Computed values

CH<sub>3</sub>OH(a) → CH<sub>2</sub>OH(a) + H(a) on the Ru(10-15) surface with a preadsorbed oxygen density of 8.9 atoms/nm², surface cell area 1.35 nm² by optB88-vdW//rev-vdW-DF2 (remark: the same calculation in rev-vdW-DF2 missed its lab check on clean surfaces' barriers; the layer rearranges into a higher form than its reference, and a lower one may exist; the search may have missed a lower arrangement of the layer) -> energy barrier for the surface reaction from the adsorbed initial state 1.00 eV, activation barrier for the back reaction starting from separately adsorbed products 0.37 eV, transition-state energy relative to that on the clean surface, both referenced to the gas phase 0.34 eV
reaction CO* → C* + O* on Al/Cu-terminated θ-CuAl2(101) by r2SCAN+rVV10//rev-vdW-DF2 (remark: the same calculation in rev-vdW-DF2 missed its lab check) -> energy barrier for the surface reaction from the adsorbed initial state 0.58 eV, transition-state level on the energy profile, with the gas-phase reactant as zero -0.17 eV
reaction SiH3N(CH3)2* → N(CH3)2* + SiH3* on Si-terminated CoSi2(111) precovered with 4.0 (Cp) per nm², surface cell area 1.49 nm² by rev-vdW-DF2 (remark: this method missed its lab check on clean surfaces' barriers; an adsorbed state may be short-lived; the layer has a lower arrangement that the search missed; the barrier may be too high, as the path starts above the reactants' lowest state; the barrier may be too low, as DFT didn't follow the whole path) -> energy barrier for the surface reaction from the adsorbed initial state 2.50 eV
breakdown of adsorbed Al(CH<sub>3</sub>CH(CH<sub>2</sub>)CH<sub>3</sub>)2F into surface-bound Al(CH<sub>3</sub>CH(CH<sub>2</sub>)CH<sub>3</sub>)F and CH<sub>3</sub>CH(CH<sub>2</sub>)CH<sub>3</sub> fragments on the aluminum-terminated (10-11) face of Ni<sub>2</sub>Al<sub>3</sub> by r2SCAN+rVV10//rev-vdW-DF2 (remark: the same calculation in rev-vdW-DF2 missed its lab check) -> energy barrier for the surface reaction from the adsorbed initial state 0.43 eV, transition-state level on the energy profile, with the gas-phase reactant as zero -1.86 eV